Computed values

reaction Al(CH3CH(CH2)CH3)2(CH2CHCH2)* → Al(CH3CH(CH2)CH3)(CH2CHCH2)* + CH3CH(CH2)CH3* on Al/Rh-terminated RhAl(110) by RPBE//rev-vdW-DF2 (remark: a bond is so stretched that an adsorbate may be little more than its pieces; no saddle was found on the path) → energy barrier of the proposed pathway from the adsorbed reactant 0.35 eV
dissociation step cyclo[C(CH₃)(SiCl)CHCHCHCH]_ads → CpMe_ads + SiCl_ads on the PtSi(011) slab terminated by Si (bulk cell axes b < a < c) by r2SCAN+rVV10//rev-vdW-DF2 (remark: the same calculation in rev-vdW-DF2 missed its lab check; the surface itself rearranges; no saddle, as the path falls straight to the products) → energy barrier of the proposed pathway from the adsorbed reactant 0.88 eV
reaction SiI* → I* + Si* on Mo/Si-terminated tetragonal MoSi2(110) by r2SCAN+rVV10//rev-vdW-DF2 (remark: the same calculation in rev-vdW-DF2 missed its lab check; no saddle, as the path falls straight to the products; the top lies below the separated reactants or products) → energy barrier of the proposed pathway from the adsorbed reactant -0.01 eV
splitting of SiH₂OH* into co-products SiH₂* and OH* on the (101̄1) face of ruthenium by rev-vdW-DF2 (remark: this method missed its lab check; the barrier may be far too high, as the path may not begin at the reactant's lowest pose; no saddle, as the path falls straight to the products) → energy barrier of the proposed pathway from the adsorbed reactant 0.94 eV
reaction SiN(CH3)2* → N(CH3)2* + Si* on Si-terminated tetragonal WSi2(112) by optB88-vdW//rev-vdW-DF2 (remark: the same calculation in rev-vdW-DF2 missed its lab check; no saddle, as the path falls straight to the products; the top lies below the separated reactants or products) → energy barrier of the proposed pathway from the adsorbed reactant -0.10 eV
Ta(HBr)NBr₂* → TaNBr₂* + HBr* on the N-terminated ε-TaN(101̄1) surface by optB88-vdW//rev-vdW-DF2 (remark: the same calculation in rev-vdW-DF2 missed its lab check; no saddle, as the path falls straight to the products) → energy barrier of the proposed pathway from the adsorbed reactant 0.00 eV
dissociation of adsorbed NO into N* and O* on Mo(110) at an O precoverage of 10.7 nm⁻², 1.12 nm² cell by rev-vdW-DF2 (remark: this method missed its lab check on clean surfaces' barriers; the layer rearranges into a higher form than its reference, and a lower one may exist; the layer has a lower arrangement that the search missed; the barrier may be too high, as the path starts above the reactants' lowest state; no saddle was found on the path) → energy barrier of the proposed pathway from the adsorbed reactant 0.36 eV, maximum energy along the proposed path relative to the separately adsorbed products 3.54 eV
reaction NiI* → Ni* + I* on Ni-terminated δ-Ni2Si(100) (axes b < a < c) by rev-vdW-DF2 (remark: this method missed its lab check; no saddle was found on the path) → energy barrier of the proposed pathway from the adsorbed reactant 0.67 eV